Computed values

We ran r2SCAN+rVV10 on one HF molecule on free-standing pristine hexagonal bilayer SiO2 (in its well within the opening) and found that its widening of the pore, nearest-O in-plane shift away from the guest, averaged is -0.18 angstrom and its widening of the pore, nearest-Si in-plane shift away from the guest, averaged is -0.02 angstrom.
When adsorbed C₂H₅ on Si–Ti-terminated C54-TiSi₂(131) (lattice constants ordered a < b < c) is calculated with rev-vdW-DF2 (remark: this method missed its lab check), the formation energy relative to CH₄(g) and H₂(g) is 0.62 eV.
When the ligand transfer O* + Hhfac → O-H* + hfac*, which hands hfac to a top Ti atom (originally bonded to 5 O) on bare rutile TiO2(110) (1.15 nm² cell) is calculated with ωB97M-V//r2SCAN+rVV10 (remark: not checked against measurements; sensitive to the slab's thickness), the adsorption energy of the reactant in the initial state, negative when bound is -1.39 eV, the ΔE_rxn (separated reactants → product) is -1.41 eV and the energy change of reaction from isolated reactants to product, with the surface in its lowest-energy structure found is -2.34 eV.
We ran HSE06 on r2SCAN+rVV10 geometries on the non-polar Pbcn phase of Hf₀.₅Zr₀.₅O₂ with 6.25% of the cations replaced by Sc and 3.12% by W (fully relaxed Zr₁₅Hf₁₄Sc₂WO₆₄ supercell, one special quasi-random structure) (remark: not checked against measurements) and found that its energy of the highest filled state with respect to the polar Pca2_1 phase's, with the anions as the alignment reference is -0.37 eV and its conduction band edge relative to that of the polar Pca21 phase, with levels aligned at the anions is 0.14 eV.
When the aqueous cleavage of the Si-O bond of Si(OSiH3)F2-OSiH3 (a cluster model of SiO2) by acid hydrolysis with H3O⁺ (6 further explicit waters, etchant at 1 mol/L, associative path) is calculated with ωB97M-V/SMD//B3LYP-D4 (remark: this method missed its lab check; the change with temperature is unreliable; probably too high, as the hydronium must stay beside the bond), the Gibbs energy of activation at 80 °C taken as the largest increase from the reactants or any preceding minimum is 68.8 kJ mol⁻¹, the lg(k/s⁻¹) per bond from Eyring theory at 80 °C and c(etchant) = 1 mol/L is 2.7, the Gibbs energy of activation at 160 °C taken as the largest increase from the reactants or any preceding minimum is 87.2 kJ mol⁻¹ and the lg(k/s⁻¹) per bond from Eyring theory at 160 °C and c(etchant) = 1 mol/L is 2.4.
We ran LAK on r2SCAN geometries on a Ga atom (bonded to 4 O; 3.98 Å from the defect) at interstitial H (charge -1; as a hydroxyl; nearest metals Zn at 2.3 Å, Ga at 2.3 Å, Ga at 2.4 Å, Ga at 2.7 Å and Ga at 3.0 Å) in amorphous Ga-Zn mixed oxide with a molar Ga-to-Zn ratio of 5:1 (remark: such values missed their lab check; a learned potential made the glass; metals trap two of the electrons; includes a lasting rearrangement of the glass) and found that its ⁷¹Ga quadrupole coupling constant (C_Q) is -18.8 MHz.
When the recoil ejection of H2O from the surface of surface of amorphous InGaZnO₄, initially bare, with 6.0 HCl per nm² added (single trajectory, recoil energy 2.936 eV, whole H₂O group kicked along the outward surface normal, 1 O–Ga bond to the surface, group's O atom 1.87 Å below the topmost atom, 1.16 nm² cell, 0 K) is calculated with r2SCAN molecular dynamics (remark: may be off, as the trajectory didn't conserve energy well; a learned potential made the glass), the normal kinetic energy of H₂O at 140.8 fs is 0.27 eV, the normal kinetic energy of H₂O at 169.3 fs is 0.28 eV and the normal kinetic energy of H₂O at 197.8 fs is 0.27 eV.
When the etch step *HfF4 + HF(g) → *HfF4-F + H (on 1 O), where F is shared with Hf (HF splitting its H-F bond) on amorphous HfO2 with 6.7 F per nm² (at a site where one Hf atom starts bonded to O at 1.96, O at 2.03, O at 2.03, F at 2.16, F at 2.18, F at 2.25, F at 2.43 Å, 1.19 nm² cell) is calculated with r2SCAN+rVV10 (remark: one patch of a glass that a learned potential made; one site of one small amorphous model; the surface is metastable, as it has a lower form), the ΔZPE_ads (before reaction) is 0.07 eV.
We ran PBEsol ΔSCF on r2SCAN+rVV10 geometries on a Ru atom (bonded to 4 O) of intact adsorbed RuO4 on Si0.5Ge0.5(100)-(2×1), with one Cl on each dimer atom (coverage 0.82 per nm²) (remark: its lab check passed, but had no case like this; one random arrangement of the alloy; its calibration, in a metal, may not carry over; at best metastable, as a reacted form is lower; a bond of the surface opens; less sure, as electrons probably drifted into a level that the hole pulls down; functionals disagree widely; less sure for a transition metal in a compound) and found that its Ru 3d5/2 binding energy (referenced to the vacuum level of the adsorbate-free surface, calibrated to one measured line) is 289.10 eV.
We ran r2SCAN on r2SCAN+rVV10 geometries on a C atom (bonded to 3 H and C) of intact adsorbed EtCOOH on pristine p(2×2)-reconstructed Ge(100) with buckled dimers (coverage 0.78 × 10¹⁴ cm⁻²) and found that its ground-state partial charge on C from Bader analysis is 0.02 e, its Bader charge on C in the core-hole state, including the charge of the hole is -1.11 e and its increase in the adsorbate's Bader electron population with the core hole (an overestimate of the charge transfer) is 0.15.
When a Pt adatom on Pd(100) is calculated with transition-state theory on r2SCAN+rVV10 with PBEsol's prefactor (remark: this method missed its lab check on barriers; the slab's magnetism may be an artefact), the hop frequency per pathway in the easiest direction at 25 °C is 1.8e-07 s⁻¹, the hop frequency per pathway in the easiest direction at 100 °C is 0.0012 s⁻¹, the hop frequency per pathway in the easiest direction at 250 °C is 30 s⁻¹ and the hop frequency per pathway in the easiest direction at 400 °C is 7900 s⁻¹.
When the reaction Al(CH3)* → Al* + CH3* on D023-ZrAl3(110) is calculated with non-spin-polarized r2SCAN+rVV10//rev-vdW-DF2 in VASP (remark: the same calculation in rev-vdW-DF2 missed its lab check; these minima needn't be the lowest), the forward energy barrier measured from the nearest reactant-side minimum along the reaction path is 0.891 eV and the ETS − E(local minimum just after the TS) is 0.328 eV.
When the etch step (*N)2(*NH)Si(SH) + HF(g) + H2O(g) → (*N)2SiF(SH) + *NH2 + H2O(g) (HF breaking the Si-N back bond (to *NH), with H2O as the proton's relay) on β-Si₃N₄(0001) with surface group densities of 6.0 nm⁻² for NH₂ and 6.0 nm⁻² for NH (in-plane cell area of 1.50 nm²) is calculated with r2SCAN+rVV10 (remark: this method missed its lab check on barriers; a higher saddle may lie on the way; a proton is already shared or passed in the adsorbed state; the path runs on past a lower adduct), the activation energy from the adsorbed state is 2.17 eV and the overall energy barrier (largest increase from any state to a subsequent one, including desorption) is 2.70 eV.
When substitutional Sc on the Hf site paired with an O monovacancy in ordered Hf₀.₅Zr₀.₅O₂ (Pc, No. 7) (at an O site coordinated by 2 Hf and 1 Zr (mean distance 2.11 Å), magnetic moment 1 μB in charge state +2 and 0 μB in charge state +1) is calculated with DD-r2SCAN, the total mass-weighted distortion ΔQ (+2/+1) is 2.80 amu^½ Å and the largest shift in atomic position between the relaxed +2 and +1 charge states is 0.18 angstrom.
When cleavage through a sheet of interstitial O in the (10-10) plane of GaN (P63mc) (wurtzite structure, 1.51 O per nm² or 1 per 4 primitive cells of the plane, neutral cell, cut between atomic planes 1.84 Å apart, with Ga and N outermost on both sides, with O on the relaxed surface after cleaving) is calculated with r²SCAN, the QTAIM atomic charge q(O) is -0.74 e, the d_min(O-N) is 1.524 angstrom and the O height above the topmost host atom is 1.20 angstrom.
When hydrolysis of the Ge–O bond of Ge(OH)₃-OSiH₃ (a cluster model of SiGe oxide) in aqueous solution (model with 2 extra explicit waters, reacting associatively in pure water) is calculated with LC-ωPBE-D3(BJ)/SMD//B3LYP-D4 (remark: this method missed its lab check; in ωB97M-V/SMD it lies below a neighboring minimum, so is no barrier from that side), the ΔG_TS1 relative to the sum of the isolated reactants (Ge–O bond making, T = 25 °C) is 31.9 kJ mol⁻¹, the relative Gibbs energy of TS2 (2 H transfers, 25 °C, separated reactants = 0) is 61.1 kJ mol⁻¹ and the ΔG(isolated reactants → Ge–O cleavage TS4) at 25 °C is 50.3 kJ mol⁻¹.
We ran r2SCAN-D4/SMD//B3LYP-D4 on Si–O bond cleavage in SiF₃-OSi(OSiH₃)₃ (a cluster model of SiO₂) by H₃PO₄ in aqueous solution (3 extra explicit H2O, [etchant] = 1 M, associative pathway) (remark: this method missed its lab check) and found that its free energy of intermediate 1 (adduct) at 25 °C with respect to the separated reactants is -0.2 kJ mol⁻¹.
When an ordered monolayer of the silanetriol C18H40O3Si (O-H* + R-Si(OH)3 → O-Si(OH)2R* + H2O, R = octadecyl) on Si(111), with one OH on each top Si atom (3.13 molecules per nm², 2 per cell) is calculated with rev-vdW-DF2 (remark: not checked against measurements; the silanes aren't cross-linked), the reaction energy per molecule relative to the uncoated surface and gas-phase molecules (negative = favorable) is -2.44 eV and the monolayer formation energy per unit area from the uncoated surface and the gas (negative if favourable) is -7.6 eV/nm².
We ran r2SCAN-D4//ωB97X-D3(BJ) on gaseous Co(EtCp)(OH) (name: (ethylcyclopentadienyl)(hydroxo)cobalt) (remark: not checked against measurements) and found that its vertical ionisation energy (VIE) is 7.60 eV, its VEA is 0.86 eV, its adiabatic EA is 1.07 eV and its vertical detachment energy (VDE) of the anion is 1.15 eV.
When the reaction Sc* + 3 F* + 2 THF(g) → Sc vacancy + ScF3(THF)2(g) at a top Sc atom (originally bonded to 5 F) on fivefold site of ScF₃(100) (cell area 1.62 nm²) is calculated with HSE06-D3(BJ)//r2SCAN+rVV10 (remark: not checked against measurements; includes a rearrangement of the surface; the vacancy's form may be peculiar to r2SCAN+rVV10), the total reaction energy per atom removed is 3.48 eV.
When one H2O molecule in amorphous SnO₂ network (site of lowest insertion energy in one supercell, nearest atom of the unperturbed glass 1.72 Å from its center, tightest contact H–O 1.38 Å) is calculated with rev-vdW-DF2 on r2SCAN+rVV10 geometries (remark: not checked against measurements; a learned potential made the glass; bonds of the glass change; for the intact gas, which may also react with the glass), the insertion energy (from the gas phase, negative when bound) is -0.24 eV.
We ran RPBE//rev-vdW-DF2 on Al(CH3)3 adsorbed on Al-terminated RuAl(100) precovered with 2.5 Me-amd per nm² (1.61 nm² cell, Me-amd: N,N'-dimethylacetamidinate) (remark: the same calculation in rev-vdW-DF2 missed its lab check on clean surfaces) and found that its adsorption energy E_ads (negative = bound) is 1.04 eV.
We ran rev-vdW-DF2//r2SCAN+rVV10 on the removal of one surface atom as AlBr3(g) on initially bare α-Al2O3(1-102), after adsorbing 6.6 HBr per nm² (1.22 nm² cell) (remark: not checked against measurements; a rebuilt layer, which a real surface needn't reach; an upper bound) and found that its lowest removal energy found among the sites, with any ligands supplied by the surface is 2.90 eV.
When Ru substituting for Ni at the coincidence interface of NiAl(110) with Ru(0001) (most stable site, 1 solute atom per 0.93 nm² of interface area, commensurate at 8:15 surface cells, rotation 30°, ε(Ru) = -0.2% and -2.2%) is calculated with r²SCAN (remark: an idealized interface, with no sites tried inside the Ru), the shortest Ru-Al distance from the solute is 2.50 angstrom, the shortest Ru-Ni distance from the solute is 2.86 angstrom, the Bader charge of the ruthenium solute is -3.16 e and the atomic volume of the Ru solute (Voronoi) is 12.2 Å3.